DFT results

Within PBE+U, Na2CrF6 (No. 147) is found to have a net spin moment of 0.22 μB/atom.
Mg2Zn3SSe4 (No. 160) was studied in r2SCAN, where its V/N equals 23.4 Å³/atom.